r2SCAN+rVV10 gives a vacuum-separated HfO2 (-101) slab containing 8 cation layers and constructed from the monoclinic structure (space group P21/c) (2 H2O(ads) per side per cell, cell area 35 Å²) (remark: not checked against measurements) an average bond length d_avg of surface O coordinated to 3 metal atoms of 2.09 Å, an average net atomic charge (Bader) of surface oxygen with 3 cation neighbors of -1.31 e, a mean metal–ligand bond length of surface OH species attached to 1 metal centre of 2.00 Å, a net Bader charge averaged over surface OH units each bonded to 1 metal ion of -0.68 e, a mean bond distance from surface OH to its 2 neighbouring cations of 2.23 Å and an average Bader charge per surface OH group with 2 cation neighbors of -0.69 e. r2SCAN+rVV10 gives a Pca2_1 ZrO2 (001) slab in vacuum (3 cation layers) (polar axis ∥ c, H2O adsorbed on both sides (2 per side per 27 Å² cell), the positive side losing 1 H⁺ per cell to the negative side) (remark: not checked against measurements) an average bond length of 3-fold coordinated O at the negative polar surface of 2.11 Å, an average partial charge (Bader) of O with cation coordination number 3 at the negative polar surface of -1.32 e, a mean bond distance to the cation for 1-coordinate OH on the negatively polarised face of 2.16 Å, an average QTAIM charge of OH with 1 cation neighbor at the surface with negative polarization charge of -0.70 e, an average cation–OH bond length for 2-fold coordinated OH on the negative polar surface of 2.20 Å and a ⟨q_Bader⟩ for OH coordinated by 2 cations on the negative polar face of -0.69 e. r2SCAN+rVV10 predicts that a free-standing (011) film of 8 cation layers cut from polar orthorhombic (Pca21) Hf0.5Zr0.5O2 (polar axis c, Hf and Zr in alternate planes, at -3% biaxial strain, bare, faces named by its polarization as cut) (remark: not checked against measurements; the film left that phase as it relaxed, and what it became depends on the search) has an average bond length of 3-fold coordinated O at the negative polar surface of 2.12 Å and an average partial charge (Bader) of O with cation coordination number 3 at the negative polar surface of -1.31 e.